Ni$_4$Pt$_{12}$Si$_{16}$B (Pm), no spin by r2SCAN -> density 10.86 g/cm³, cohesive energy 5.58 eV/atom, states at Fermi level 0.322 per eV per atom
Mg3Ag6Zn (P21/m) by r2SCAN -> volume 17.3 Å³/atom
Y$_2$Zn$_{16}$In(0001) surface (R3m) by r2SCAN (remark: on the YZn3 side of (0001), next to Y and Zn) -> energy of CH4's fragments side by side in r2SCAN 0.04 eV
ZrTi2Co (P4/mmm) by r2SCAN -> bulk modulus 119 GPa